Simulation summary

ωB97M-V//ωB97X-D3(BJ) gives the gas-phase dissociation ZnCl(dmp)⁺ → ZnCl + dmp⁺ (rearranged) (dmp: 3-dimethylaminopropyl) (remark: not checked against measurements) a ΔE_diss(0 K) of 0.57 eV. HSE06 + Boltzmann transport with a constant relaxation time gives Pt3Sb2 (space group Ibam) (r2SCAN structure, axes c < a < b) (remark: the same calculation in r2SCAN missed its lab check on Hall coefficients for a constant mean free path; the mean Hall coefficient's sign depends on the scattering that is assumed) an ordinary R_H at 295 K (H ∥ a, low-field limit, negative if electron-like) of 2.29 ×10⁻¹⁰ m³/C, an ordinary Hall coefficient for B ∥ b and ω_cτ ≪ 1 at 295 K (R_H < 0 for electrons) of 2.27 ×10⁻¹⁰ m³/C, a low-field ordinary Hall coefficient R_H at 295 K for B ∥ c of 0.417 ×10⁻¹⁰ m³/C and a low-field ordinary Hall constant at 295 K, averaged over field directions (positive if hole-like) of 1.66 ×10⁻¹⁰ m³/C. LAK ΔSCF on r2SCAN geometries predicts that an O atom (neighbours Ga at 1.85 Å (which has 4 O), Zn at 1.89 Å (4 O), In at 2.05 Å (5 O); 3.82 Å from the defect) at an O vacancy (charge +2; the missing O was bonded to 1 In and 2 Ga; nearest metals Ga at 1.7 Å, Ga at 2.1 Å, In at 2.8 Å, Zn at 3.0 Å and Ga at 3.4 Å) in amorphous indium gallium zinc oxide with an atomic ratio of In:Ga:Zn = 1:4:1 (remark: not checked against measurements; a learned potential made the glass; without the cell's charged background, about 0.2 eV higher per unit of positive charge) has a ΔE_B(O 1s) with respect to the pristine-film O average of -0.69 eV. HSE predicts that zirconium incorporated on the silicon sublattice next to interstitial oxygen (Zr_{Si}–O_{i}) in α-quartz SiO2 (space group P3221, no. 154) (charge +2, spin 1, about C1 symmetry, nucleus: O with 1 O at 1.22 Å, part of the defect and with the most spin) has a p-projected spin magnetization within the atom's PAW sphere of 0.998 electrons. CCSD(T)//PBE0-D3(BJ) gives the gas-phase reaction CH2CHCHO → CH2CH + HCO (remark: not checked against measurements) a ΔH_r(T = 298 K) of 400.4 kJ mol⁻¹. rev-vdW-DF2 predicts that CH3CH* → CH2CH* + H* on the Si-terminated Mo3Si(110) surface (remark: this method missed its lab check) has an E_TS − E_IS, with the adsorbed reactant as initial state of 0.53 eV. ωB97M-V/SMD//B3LYP-D4 predicts that the GeH2(GeH3)-H + CH3CO3H reaction (Ge–H oxidation in water, Ge cluster model) (one-step oxidation pathway at c_etchant = 1 M, model with 3 additional explicit H₂O) (remark: this method missed its lab check; probably too high, as this functional overestimates saddles with a long O-O bond) has an activation free energy ΔG‡ with respect to the isolated reactants for Ge–H/O–O cleavage and Ge–O/H–O formation with 2 H transferred at 25 °C of 130.2 kJ mol⁻¹. rev-vdW-DF2//r2SCAN+rVV10 predicts that the reaction N(g) → N(surface) on N-adsorbed Mo(110) (θ = 3.6 N/nm², initially adsorbate-free surface) (surface area of 0.84 nm² per cell) (remark: r2SCAN+rVV10 missed its lab check) has a mean energy of reaction for building up this coverage from zero of -7.04 eV. GGA-PBEsol predicts that antipolar o-Hf0.5Zr0.5O2 (Pbca) with 6.25% Ga cation substitution compensated by 1.56% vacancies on the O sublattice (epitaxial constraint: polar phase (111), biaxial strain 0%, orientation of lowest energy for this phase, 1 SQS, Hf15Zr15Ga2O63) (remark: not checked against measurements) has a min(a_pc, b_pc, c_pc) of 4.995 angstrom, a length of the middle pseudocubic axis of 5.062 angstrom and a largest of the three pseudocubic cell lengths of 5.218 angstrom. r²SCAN gives wurtzite AlN with Ga on 4.17% of the cation sites and Y on 4.17% of the cation sites (stress-free, one quasi-random Al44Ga2Y2N48 cell) (remark: the same calculation in r2SCAN+rVV10 missed its lab check) an ε_xx^∞ (x ⊥ c) of 4.36 and an ε∞ (E ∥ c) of 4.52. optB86b-vdW on r2SCAN geometries predicts that V_{Al} migration in TiAl3 (space group I4/mmm, no. 139) (diffusion of the material's own atoms) (remark: not checked against measurements; an upper bound; activation energies built on it missed their lab check) has a migration barrier within the (001) plane of 0.70 eV and an upper-bound activation energy for migration in three dimensions of 1.10 eV. RPBE predicts that O-vacancy defect near the interface between Si4O5N2 and Si(001) (0.3 Å into the amorphous Si4O5N2 from interface 1, total charge 0, reaction: Si-Si + H2 → Si-H + H-Si) (remark: one path at one site in one model; not checked against measurements) has a barrier for the forward reaction of 1.48 eV, a barrier height for the reverse reaction of 2.07 eV and a ΔE = E_final − E_initial of -0.59 eV. r2SCAN+rVV10 gives an adsorbed tin cluster of 4 atoms on clean TiN(100) (lowest-energy geometry found, no chemical reaction with the support) (remark: this method missed its lab check) a binding energy per atom relative to isolated adatoms (positive = bound) of 0.20 eV, an E_(N−1) + E_1 − E_N (adsorbed clusters and isolated adatom) of 0.24 eV, an energy released per atom on forming the adsorbed cluster from free gas-phase atoms (positive if exothermic) of 3.21 eV and a splitting energy into 2-atom + 2-atom adsorbed clusters of 0.03 eV. r²SCAN predicts that silver incorporated on the gallium sublattice (AgGa) in GaN (net magnetization 2 μB (q = 0), 1 μB (q = -1)) has a configuration coordinate displacement ΔQ for the 0/-1 transition of 1.33 amu^½ Å and a largest atomic displacement between the 0 and -1 charge states of 0.08 angstrom. r2SCAN+rVV10 gives one Xe atom on free-standing monolayer h-BN with a ten-atom hole (two fused rings) whose 8 rim atoms each carry one H (the relaxed defect's two sides differ, and one is called the upper, in its physisorption well on the way out below) a net magnetic moment of 0.00 μ_B. scalar-relativistic MP2 predicts that an isolated pair of neutral Ca and Cs atoms (lowest electronic state found, relative to the separate atoms) (remark: not checked against measurements; less sure, as one determinant describes the pair poorly) has an E_int at R = 1.8 Å of 15.40 eV. PBEsol (partly with r2SCAN force constants) + T-matrix and Boltzmann transport predicts that an iron interstitial defect (Fe_{i}) in zinc-blende Ge0.5Si0.5 (space group F-43m, no. 216) (ordered structure, neutral charge state, 2 unpaired electrons) (remark: the same calculation in r2SCAN missed its lab check; leaves out scattering by the defect's spin or reorientation; from a small supercell, whose images affect the defect strongly; the real, disordered material conducts heat much less well) has a concentration of defects at which the phonon thermal conductivity at room temperature falls by 10% of 1.2e+19 per cm³ and a concentration of defects at which the phonon thermal conductivity at room temperature falls by 50% of 1.7e+20 per cm³. HSE06 ΔSCF on r2SCAN+rVV10 geometries gives a C atom (in C9H10O2Ru; bonded to 3 H and C) of reacted RuCpEt(CO)2 (inserted into a surface Si-N bond) on amorphous Si3N4 bearing 4.3 NH2 groups and 4.3 NH groups per square nanometer (θ = 0.86 nm⁻²) (remark: not checked against measurements; one small patch, and a learned potential made the glass; the surface is metastable, as it has a lower form; other products may be lower) a core-level C 1s binding-energy shift (relative to C bonded to 3 H and C in gaseous RuCpEt(CO)2) of -1.85 eV. RPBE//rev-vdW-DF2 predicts that the surface reaction Ti(C6H6)2_ads → Ti(C6H6)_ads + C6H6_ads on C54 TiSi2(111), Si termination (remark: this method puts whole depositions too far uphill) has a reaction energy for separately adsorbed reactants and products of -1.67 eV. HSE06 on r2SCAN geometries predicts that an O atom (bonded to 3 In; 3.54 Å from the defect) at an O vacancy holding one H (charge +1; as H on metal; the missing O was bonded to 4 In; nearest metals In at 2.0 Å, In at 2.3 Å, In at 2.6 Å, In at 2.6 Å and In at 3.5 Å) in amorphous indium gallium zinc oxide with an atomic ratio of In:Ga:Zn = 4:1:1 (remark: such values missed their lab check; a learned potential made the glass) has a ¹⁷O quadrupolar coupling constant C_Q of 3.44 MHz. harmonic transition-state theory on r2SCAN+rVV10//rev-vdW-DF2 gives the reaction CH2NHC* → CHNHC* + H* on Ir(111) (remark: the same calculation in rev-vdW-DF2 missed its lab check on barriers) a log10(k_f/s⁻¹) at 200 °C of 6.2, a log10(k_f/s⁻¹) at 300 °C of 7.4, a log10(k_f/s⁻¹) at 400 °C of 8.4 and a log10 of the reverse rate constant in s⁻¹ at 300 °C, per site at unit coverages of 6.9. r²SCAN predicts that a Zn atom (bonded to 5 O at 1.94 to 2.30 Å) in amorphous indium gallium zinc oxide with an atomic ratio of In:Ga:Zn = 10:1:1 (sample 3, generated by quenching, no defect introduced) (remark: such values missed their lab check; a learned potential made the glass) has a ⁶⁷Zn quadrupole coupling C_Q (eQV_zz/h) of 17.3 MHz and a quadrupolar asymmetry parameter η_Q of 0.60. PBE0-D3(BJ)//ωB97X-D3(BJ) gives the gas-phase dissociative electron attachment e⁻ + GeEt → Ge⁻ + C2H5 (remark: not checked against measurements) a reaction threshold energy from thermochemistry at 0 K of 1.09 eV. rev-vdW-DF2 gives CH2/RuAl(110), clean surface (molecularly adsorbed at 1.00 per nm²) a d_min(C_ads-Ru_surf) of 2.10 angstrom.